Computed values

Compound  Space group  System  Method  Remark  M$_{tot}$ per cell [Bohr magnetons]  Maximum atom-resolved spin moment [Bohr magnetons]
Hf2Zr2VS10  P3m1  Cl substituting for S (site 2 of 10), 1 in 30  rVV10  doubtful: the moment doesn't fit the electron count, so bands are partly filled on this k-mesh  2.748  1.183
indium(II) oxide (InO)  I4/mmm  lead atom occupying an indium lattice site, 5.56% Pb-doped  r2SCAN+rVV10  doubtful  0.259  0.028
ZnTiN2  Pna21  In substituting for Ti, 1 in 8  r2SCAN meta-GGA  -  1  0.111
SnGe$_{10}$Si  P3m1  neutral germanium vacancy (site 9 of 10), supercell of 48 atoms  BEEF-vdW  doubtful  0.222  0.037